First-principles data

BaSrTiPbO6 (space group Pmm2, no. 25) by SevenNet-0 (machine-learned potential) (remark: doubtful: the cell and its end members may not have kept one structure) -> ΔE_mix vs. P4mm Ba2TiPbO6 and P4mm Sr2TiPbO6 4.055 meV atom⁻¹